crystal, symmetry, case, functional, result, experimental value
cubic CoFeGa₄O₈, F4̄3m, 9 GPa, PBEsol, largest spin moment on one atom 3.188 μB, -
monoclinic Mg₂FeAs₂O₈, P2₁/c, -, PBE+U, energy of formation -2.2 eV/atom, -
SnSe, -, "two-dimensional (2D) nanosheet, constrained to the GeSe lattice", PBEsol, ionization energy 4.1 eV, -
orthorhombic In₄Al₂P₃As₃, Pmm2, -, PET-OMat-S (machine-learned potential), volume 26 Å³/atom, -
monoclinic ordered Ta₀.₅Nb₀.₅P, Cm, "+1.6% (010) biaxial strain, out-of-plane dimension fixed", PBEsol, "energy relative to the unstrained cell 10.98 meV/atom; mean in-plane stress, positive in tension 6.989 GPa", -
tetragonal CsPbI₂Br, P4/mmm, 4 GPa, PBEsol, change in volume -13.92 %, -
trigonal InGaSbCl, P3m1, 2 GPa, rev-vdW-DF2, change in volume -16.74 %, -
alpha-LiGaO₂, R3̄m, uniaxial [112̄0] strain of -1.2%, PBE0@PBE, calculated band gap 6.5 eV, unstrained LiGaO2 (Pna21): band gap = 5.2 eV